Calculations on Cs2KAsO4 [P21/m] with r2SCAN shifted to the HSE06 gap yield a RI at 589 nm (along b) of 1.66, a RI at 589 nm (vibration direction 19° from a) of 1.66 and a n (λ = 589 nm, E at 17° to c) of 1.67. With r2SCAN meta-GGA, we obtain for rhombohedral BaHgO2 [R-3m, #166] a mean atoms-in-molecules (AIM) basin volume for Ba of 26.0 Å3, a mean atoms-in-molecules (AIM) basin volume for Hg of 33.1 Å3 and a mean atoms-in-molecules (AIM) basin volume for O of 18.1 Å3. Calculations on rhombohedral AuIn2Ga [R3m, #160] with r2SCAN meta-GGA yield an electric field gradient (EFG) Vzz at gallium nuclei of -1.96 ×10²¹ V/m², a Ga-site field-gradient asymmetry parameter of 0.00, an absolute value of the nuclear quadrupole coupling constant of gallium of 8.09 MHz and a maximum gallium nuclear quadrupole resonance (NQR) frequency of 4.05 MHz. With r2SCAN+rVV10, we obtain for Rb2CuCl7 [I4/mmm] (remark: elastically unstable) a C11 of 31.0 GPa, a C12 of 26.4 GPa, a C13 of 3.2 GPa, a C33 of 46.3 GPa, a C44 of -0.7 GPa and a C66 of 19.5 GPa. Calculations on KBe2H5 [C2] with HSE06 hybrid DFT yield a computed direct gap Eg^dir of 6.62 eV and a computed Eg (with SOC) of 5.82 eV. With r2SCAN+rVV10, we obtain for monoclinic C6H4CuN4O2 [P2_1/c, #14] an electron effective mass in a direction tilted 10 degrees from the a axis of 27 m_e. With r2SCAN meta-GGA, we obtain for B-niobium pentoxide a conduction-band effective mass of 1.40 m_e. Experimentally, Nb2O5 (phase not stated) has an electron mass of 3 m_e (density-of-states). With HSE06 hybrid DFT, we obtain for monoclinic Ca2C2At [C2/c, #15] a computed Eg of 0.00 eV. With r2SCAN+rVV10, we obtain for triclinic Rb2LiNbS4 [P-1, #2] a C11 of 38.9 GPa, a C12 of 8.0 GPa, a C13 of 7.6 GPa, a C22 of 45.2 GPa, a C23 of 17.4 GPa and a C33 of 41.4 GPa. Calculations on trigonal AsP [P-3m1, #164] with r2SCAN+rVV10 yield an imaginary part of the dielectric constant due to interband transitions at 3 eV of 5.3 and an imaginary part of the dielectric constant due to interband transitions at 5 eV of 12. Calculations on hexagonal Nb3C2P [P6_3/mmc, #194] with r2SCAN meta-GGA yield a B0 of 258 GPa. With r2SCAN meta-GGA, we obtain for cubic MgZn4Sn [F-43m, #216] a ⟨q_Bader⟩(Mg) of 1.55 e, a ⟨q_Bader⟩(Zn) of -0.31 e and a ⟨q_Bader⟩(Sn) of -0.30 e.